Computed values

| Formula | Symmetry | Theory | Compression modulus [GPa] |
|---|---|---|---|
| TiAgAl2 | No. 187 | PBEsol | 115 |